| Formula | Case | Theory | Remark | Enthalpy minus the summed enthalpies of the isolated reactants, all at 298 K [kJ/mol] |
|---|---|---|---|---|
| pre-reaction complex of the gas-phase ligand exchange SnH3(CH3) + BH3 → SnH4 + BH2CH3 | singlet | PW6B95-D3(BJ)//ωB97X-D3(BJ) | not checked against measurements | -70.7 |
| reactant complex of the gas-phase oxygen transfer Ir(Me-amd)(CO) + N2O → IrO(Me-amd)(CO) + N2 | singlet; Me-amd: N,N'-dimethylacetamidinate | PBE0-D3(BJ)//ωB97X-D3(BJ) | not checked against measurements; strong spin-orbit coupling is left out | -132.6 |
| intermediate of the gas-phase reaction Hf(N(CH3)2)4 + Si(NH2)4 → Hf(N(CH3)2)3(NH2) + Si(NH2)3(N(CH3)2) | singlet, with both the old and the new bonds; second reactant: a molecular model of an amino group; surface modeled: silicon nitride | ωB97M-V//ωB97X-D3(BJ) | not checked against measurements | -79.4 |
| reactant complex of the gas-phase protolysis Mo((CH3)3CN)2(N(CH3)2)2 + HCOOH → Mo((CH3)3CN)2(N(CH3)2)(HCOO) + HN(CH3)2 | singlet | ωB97M-V//ωB97X-D3(BJ) | not checked against measurements | -45.5 |
| the reactant complex of the gas-phase ligand exchange CuCl + Si(CH3)3(N(CH3)2) → Cu(N(CH3)2) + SiCl(CH3)3 | singlet | ωB97M-V//ωB97X-D3(BJ) | not checked against measurements | -167.7 |
| product complex (PC) for the ligand exchange RuOF4(g) + TiCl4(g) → RuOClF3(g) + TiCl3F(g) | singlet | PBE0-D3(BJ)//ωB97X-D3(BJ) | not checked against measurements | -67.2 |
| an intermediate of the gas-phase ligand exchange CoCl2 + AlH(CH3)2 → CoHCl + Al(CH3)2Cl | quartet, with both the old and the new bonds | PW6B95-D3(BJ)//ωB97X-D3(BJ) | not checked against measurements | -155.9 |
| reactant complex (RC) for the insertion reaction SnCl2 + GeH2 → Sn(GeH2Cl)Cl in the gas phase | singlet | ωB97M-V//ωB97X-D3(BJ) | not checked against measurements | -111.9 |
| the reactant complex of the gas-phase abstraction Al(N(CH3)2)3 + NH2 → Al(CH3NCH2)(N(CH3)2)2 + NH3 | doublet | PW6B95-D3(BJ)//ωB97X-D3(BJ) | not checked against measurements | -190.2 |
| intermediate of the gas-phase silylation Cu(dmap)2 + SiHCl3 → Cu(SiCl3)(dmap) + Hdmap | doublet, whose only reacting bonds are the old Cu-O and the new H-O; Hdmap: 1-dimethylamino-2-propanol, dmap: 1-dimethylamino-2-propoxide | ωB97M-V//ωB97X-D3(BJ) | not checked against measurements | 12.7 |
| intermediate of the gas-phase ligand exchange Ti(N(CH3)2)2Cl2 + BH3 → TiH(N(CH3)2)2Cl + BH2Cl | singlet, with both the old and the new bonds | ωB97M-V//ωB97X-D3(BJ) | not checked against measurements | -57.5 |
| product complex (PC) for the ligand exchange MoH(O)2I(g) + SiH4(g) → MoH2(O)2(g) + SiH3I(g) | singlet | PW6B95-D3(BJ)//ωB97X-D3(BJ) | not checked against measurements | 25.9 |
| the product complex of the gas-phase abstraction Ti(CH3)Cl3 + SiH3 → Ti(CH3)Cl2 + SiH3Cl | doublet | PW6B95-D3(BJ)//ωB97X-D3(BJ) | not checked against measurements | -94.2 |
| product complex of the gas-phase silylation Al(N(CH3)2)3 + Si2H6 → Al(N(CH3)2)2(SiH3) + SiH3N(CH3)2 | singlet | PBE0-D3(BJ)//ωB97X-D3(BJ) | not checked against measurements | -67.6 |
| pre-reaction complex of the gas-phase ligand exchange WH2(O)F2 + SiH4 → WH3(O)F + SiH3F | singlet | PW6B95-D3(BJ)//ωB97X-D3(BJ) | not checked against measurements | -9.3 |
| reactant complex of the gas-phase silylation WH2Cp2 + Si2Cl6 → WH(SiCl3)Cp2 + SiHCl3 | singlet | PBE0-D3(BJ)//ωB97X-D3(BJ) | not checked against measurements | -22.0 |
| the product complex of the gas-phase protolysis Ir(acac)(CO)2 + (CH3)3CNH2 → Ir((CH3)3CNH)(CO)2 + Hacac | singlet; Hacac: acetylacetone (enol), acac: acetylacetonate | ωB97M-V//ωB97X-D3(BJ) | not checked against measurements | 91.5 |
| reactant complex of the gas-phase ligand exchange PtH(CH3)(cod) + BH3 → PtH2(cod) + BH2CH3 | singlet; cod: 1,5-cyclooctadiene | r2SCAN-D4//ωB97X-D3(BJ) | not checked against measurements | -126.0 |
| the reactant complex of the gas-phase ligand exchange B(CH3)3 + SiH3N(CH3)2 → B(CH3)2(N(CH3)2) + SiH3CH3 | singlet | PBE0-D3(BJ)//ωB97X-D3(BJ) | not checked against measurements | -42.1 |
| product complex of the gas-phase abstraction Ni(tmeda)Cl2 + OH → Ni(CH3N(CH2)CH2CH2N(CH3)CH3)Cl2 + H2O | doublet; tmeda: tetramethylethylenediamine | PBE0-D3(BJ)//ωB97X-D3(BJ) | not checked against measurements; spin-contaminated | -171.4 |
| product complex of the gas-phase ligand exchange MoO2(acac)2 + Zn(C2H5)2 → MoO2(C2H5)(acac) + Zn(C2H5)(acac) | singlet; acac: acetylacetonate | PW6B95-D3(BJ)//ωB97X-D3(BJ) | not checked against measurements | -106.0 |
| the product complex of the gas-phase abstraction WF6 + GeH3 → WF5 + GeH3F | doublet | r2SCAN-D4//ωB97X-D3(BJ) | not checked against measurements; strong spin-orbit coupling is left out | -71.8 |
| intermediate of the gas-phase ligand exchange AlH(C2H5)2 + AlH3 → AlH2(C2H5) + AlH2(C2H5) | singlet, with both the old and the new bonds | PW6B95-D3(BJ)//ωB97X-D3(BJ) | not checked against measurements | -127.0 |
| intermediate in the insertion TiCl4(g) + GeH2(g) → Ti(GeH2Cl)Cl3(g) | singlet, with both the old and the new bonds, off the path | ωB97M-V//ωB97X-D3(BJ) | not checked against measurements | -88.7 |